Simulation summary

When TaZrN2 (P-62m, #189) is calculated with PET-OMAD-S (machine-learned potential), the bulk modulus is 273 GPa.
When NaLuSb2O6 (R3, #146) (in the NaLuBi2O6 lattice) is calculated with GAM, the direction-averaged optical dielectric constant is 4.643, the orientationally averaged refractive index in the long-wavelength limit is 2.155 and the birefringence (ne − no) is 0.021.
We ran r²SCAN on Cs4TeSeS4 (Cm, #8) and found that its directionally averaged hole effective mass (harmonic mean) is 5.514 m₀, its max. Γ phonon freq. (computed cell) is 373.2 cm-1 and its ΔE_mix vs. Cmc21 Cs2SeS2 and Cmc21 Cs2TeS2 is 0.401 meV atom⁻¹.
We ran PET-OMat-S (machine-learned potential) on LaNdRh4Pt6 (Immm, #71) and found that its G_Hill is 80.14 GPa, its polycrystalline Young's modulus (Hill) is 208.6 GPa, its max. Γ phonon freq. (computed cell) is 242.2 cm-1, its ΔE_mix vs. Cmmm LaRh2Pt3 and Cmmm NdRh2Pt3 is 0.432 meV atom⁻¹, its polycrystalline Poisson's ratio ν (Hill average) is 0.301 and its polycrystalline longitudinal sound velocity is 4.471 km s⁻¹.
When MgPbSeS (I41md, #109) is calculated with HSE06, the theoretical band gap is 1.67 eV.
We ran PET-OMat-S (machine-learned potential) on InB2AlP4 (Pm, #6) and found that its G_Hill is 55.51 GPa, its polycrystalline Young's modulus (Hill) is 138.3 GPa, its max. Γ phonon freq. (computed cell) is 704.8 cm-1, its polycrystalline Poisson's ratio ν (Hill average) is 0.246, its HV (empirical estimate) is 8.381 GPa and its polycrystalline longitudinal sound velocity is 6.890 km s⁻¹.
We ran PBEsol on LiRbNa2S2 (P4mm) and found that its mean atomic volume is 24.5 Å³ per atom.
When Zr6CB5 (P4/mmm) (on the lattice of Zr6CN5) is calculated with r²SCAN, the D(E) averaged from about 0.4 eV below to about 0.4 eV above EF is 0.443 states/eV per atom.
We ran PBEsol on BeZn5Te6 (P3m1, #156) (remark: without LO-TO splitting) and found that its ω_max(Γ) is 459 cm-1.
When H4SnNCl3 (R3, #146) (P = 3 GPa) is calculated with HSE06+D3, the relative change in volume ΔV/V0 is -15.61 %.
We ran HSE06 on Hg2Ge2P3Bi (C2) and found that its mean atomic volume is 25.0 Å³ per atom.
We ran PBEsol on NbMo2Cu (Ama2, #40) and found that its bulk modulus is 227 GPa.
We ran LDA on Ga4PBi2Sb (R3m) and found that its D(E) averaged from about 0.2 eV below to about 0.2 eV above EF is 0.085 states/eV per atom.
When VCu4 (C2/m, #12) is calculated with PBEsol (remark: not the ground state), the theoretical band gap is 0.00 eV.
We ran HSE06 on TeO2 (Fdd2, #43) (P = 5 GPa) and found that its distance from O to its farthest first-shell neighbor is 2.094 Å and its relative change in volume ΔV/V0 is -11.46 %.
We ran HSE06 on RbVOBr4 (C2, #5) and found that its theoretical band gap is 1.91 eV.
We ran LDA on RuIr3O8 (R-3, #148) and found that its D(E) averaged from about 0.4 eV below to about 0.4 eV above EF is 0.594 states/eV per atom.
When V5Pt (Cmmm, #65) (in the V5Ni lattice) is calculated with PBEsol, the D(E) averaged from about 0.2 eV below to about 0.2 eV above EF is 0.808 states/eV per atom.
When NbPtAl (F-43m, #216) is calculated with r²SCAN, the minimum optical phonon frequency ω_min at the Γ point (imaginary modes negative) is 213.0 cm-1, the Tr(κL)/3 at 300 K is 31.94 W/m-K and the Tr(κL)/3 at 300 K with zero isotopic mass variance is 32.14 W/m-K.
When Ba2HfZrO6 (P4/mmm) (-2.4% biaxial strain in the (001) plane, other dimensions held) is calculated with HSE06, the theoretical lowest direct band-gap energy E_dir is 4.970 eV.
We ran rigid-ion Morse (force field) on MnNiO2 (Cmmm) (remark: doubtful) and found that its mean atomic volume is 10.0 Å³ per atom.
We ran r²SCAN on Ni3C (R-3c) (-1% biaxial strain in the (10-10) plane) and found that its minimum optical phonon frequency ω_min at the Γ point (imaginary modes negative) is 131.4 cm-1.
We ran r²SCAN on Ir4N (Pm-3m, #221) and found that its D(E) averaged from about 0.2 eV below to about 0.2 eV above EF is 1.368 states/eV per atom.
We ran PET-MAD-S 1.6 (machine-learned potential) on Sn3S2Se (Immm, #71) and found that its minimum optical phonon frequency ω_min at the Γ point (imaginary modes negative) is -108.0 cm-1.
We ran r²SCAN on VAu3 (P4/nmm) and found that its lattice parameter along the a axis is 3.116 Å, its unit-cell edge length c is 13.64 Å, its mass density is 16.09 g/cm^3 and its mean NN distance is 2.743 Å.
When InGa2BP4 (R3m, #160) (ε_biax = +0.5% in the (0001) plane) is calculated with GFN1-xTB (tight binding), the mean atomic volume is 20.8 Å³ per atom.
When HfIn3N4 (Pm-3m, #221) (ε_biax = +1.6% in the (110) plane) is calculated with LDA, the D(E) averaged from about 0.2 eV below to about 0.2 eV above EF is 0.266 states/eV per atom.
We ran vdW-DF3-opt2 on Be3Hg3S4Se2 (P3m1) and found that its mean atomic volume is 20.4 Å³ per atom.
We ran r²SCAN on PdPt5 (C2/m, #12) and found that its D(E) averaged from about 0.2 eV below to about 0.2 eV above EF is 1.706 states/eV per atom.
When AlAu2Cu9 (P-3m1, #164) is calculated with EAM (force field), the minimum optical phonon frequency ω_min at the Γ point (imaginary modes negative) is 53.16 cm-1.
We ran r²SCAN on Lu3InGaN5 (Imm2, #44) and found that its formation energy from the elements is -1.21 eV atom⁻¹.
We ran r2SCAN+D4 on Sr6Ca2N4Se (R3m, #160) (+1.6% biaxial strain in (0001), no Poisson relaxation) and found that its strain energy is 4.001 meV atom⁻¹ and its mean biaxial stress (tension positive) is 1.463 GPa.